First-principles data

Compound	Space group	Case	Method	Remark	Result	lab value
tetragonal tungsten disilicide	-	vanadium dopant on a tungsten site, doped at 1 in 9, biaxially strained by -2.4% in the (001) plane	RPBE	-	density of states within about 0.4 eV of the Fermi level 0.178 states/eV per atom	-
Ge5C7	Cm	-	LDA	-	density of states within about 0.4 eV of the Fermi level 0.179 states/eV per atom	-
Re2C	P63/mmc	-	RPBE	-	density of states within about 0.4 eV of the Fermi level 0.260 states/eV per atom	-
HfZrTi2N4	Pmm2	-	PBE	-	density of states within about 0.4 eV of the Fermi level 0.284 states/eV per atom	-
Be2YNbSi2	P-3m1	neutral beryllium-on-silicon antisite, biaxially strained by +2% in the (0001) plane (ordered-cell indices), supercell of 24 atoms	r2SCAN	-	density of states within about 0.4 eV of the Fermi level 0.292 states/eV per atom	-
BaAl2	Fd-3m	-	r²SCAN+D3(BJ)	-	density of states within about 0.4 eV of the Fermi level 0.465 states/eV per atom	-
In3Te4	Fd-3m	neutral indium vacancy (4-fold site), simulation box of 28 atoms	r2SCAN	doubtful	density of states within about 0.4 eV of the Fermi level 0.138 states/eV per atom	-
AuSn2Sb2	P-1	-	WC	-	density of states within about 0.4 eV of the Fermi level 0.412 states/eV per atom	-
TiTaCo6	P4/mmm	Mo substituting for Ta, 1 in 4	PBE	-	density of states within about 0.4 eV of the Fermi level 1.102 states/eV per atom	-
ZrTaAlC	P-3m1	neutral aluminum vacancy, simulation box of 32 atoms	PBE	-	density of states within about 0.4 eV of the Fermi level 0.446 states/eV per atom	-
PtSSe	P2_1/m	phosphorus dopant on a selenium site, 12.5% P doping	PBE+D3(BJ)	doubtful: the average over energy may be far from the value at the Fermi level itself, and can even change the other way	density of states within about 0.4 eV of the Fermi level 0.192 states/eV per atom	-
Ge2SiC	P-4m2	neutral C-on-Si antisite, 32-atom cell	r2SCAN	-	density of states within about 0.4 eV of the Fermi level 0.047 states/eV per atom	-
NbMoSe4	-	sheet	LDA	-	density of states within about 0.4 eV of the Fermi level 0.591 states/eV per atom	-
TiNbRu4Al2	P4/mmm	-	r2SCAN	-	density of states within about 0.4 eV of the Fermi level 0.606 states/eV per atom	-
1T-platinum diselenide	-	ε_biaxial = +2.4%, strain plane (0001)	PBE	-	density of states within about 0.4 eV of the Fermi level 0.259 states/eV per atom	-
rhombohedral arsenic	-	-	r²SCAN+D3(BJ)	doubtful	density of states within about 0.4 eV of the Fermi level 0.097 states/eV per atom	-
Zn2La	Fd-3m	-	WC	-	density of states within about 0.4 eV of the Fermi level 0.536 states/eV per atom	-
C15 ZrMo2	-	tantalum dopant on a zirconium site, 1/8 substitution	PBEsol	-	density of states within about 0.4 eV of the Fermi level 0.622 states/eV per atom	-
Li2Ga	Cmcm	mercury dopant on a gallium site, 1/12 substitution	r2SCAN	-	density of states within about 0.4 eV of the Fermi level 0.246 states/eV per atom	-
rock-salt tin arsenide	Fm-3m	neutral arsenic-on-tin antisite, simulation box of 32 atoms	LDA	-	density of states within about 0.4 eV of the Fermi level 0.357 states/eV per atom	-
Mn3InC	Pm-3m	-	LDA	-	density of states within about 0.4 eV of the Fermi level 1.016 states/eV per atom; spin polarisation near the Fermi level -25.26 %; largest spin moment on one atom 1.252 μB	-
TiCo2Be	Fm-3m	W substituting for Ti, 25% W	PBEsol	doubtful	density of states within about 0.4 eV of the Fermi level 0.508 states/eV per atom	-
Pt4GeSi3	Pmc2_1	neutral interstitial nitrogen, simulation box of 32 atoms	PBEsol	-	density of states within about 0.4 eV of the Fermi level 0.239 states/eV per atom	-
MgLaGa	P31m	neutral Ga vacancy (next to 6 La and 3 Mg), 27-atom cell	PBEsol	-	density of states within about 0.4 eV of the Fermi level 0.662 states/eV per atom	-
HfSTe	P-6m2	antimony dopant on a sulfur site, 1/8 substitution	r²SCAN+rVV10	-	density of states within about 0.4 eV of the Fermi level 0.333 states/eV per atom	-
NbMoS4	P-6m2	-	PBE	-	density of states within about 0.4 eV of the Fermi level 0.359 states/eV per atom	-
Nb2SC MAX phase	-	-	WC	-	density of states within about 0.4 eV of the Fermi level 0.440 states/eV per atom	-
BaPt5	P6/mmm	zinc dopant on a platinum site (6-fold site), 6.67% Zn doping	PBE	doubtful: the average over energy may be far from the value at the Fermi level itself, and can even change the other way	density of states within about 0.4 eV of the Fermi level 0.687 states/eV per atom	-
Au2CuSn3	P-3m1	-	PBEsol	-	density of states within about 0.4 eV of the Fermi level 0.343 states/eV per atom	-
ScTaB4	Pmmm	neutral tantalum vacancy, simulation box of 24 atoms	PBEsol	-	density of states within about 0.4 eV of the Fermi level 0.200 states/eV per atom	-
NbSeS	P-1	-	PBE+D3(BJ)	doubtful	density of states within about 0.4 eV of the Fermi level 0.681 states/eV per atom	-
Fe	R-3m	under +4.5% of biaxial strain in the (111) plane	PW91	-	density of states within about 0.4 eV of the Fermi level 0.929 states/eV per atom; spin polarisation near the Fermi level 26.45 %; largest spin moment on one atom 2.247 μB	unstrained Fe (γ (fcc)): ordered moment 0.7 μB (for Fe, precipitates in fcc copper, 1.5-4.6 K, neutron diffraction)